Nb<sub>2</sub>VW<sub>3</sub>Mo<sub>6</sub> (Immm, #71) was studied in DFT (r2SCAN), where its average volume per atom equals 15.8 Å³/atom.

Bi6ZnO8(SO4)2 (C2) was studied in DFT (r2SCAN), where its average volume per atom equals 14.4 Å³/atom.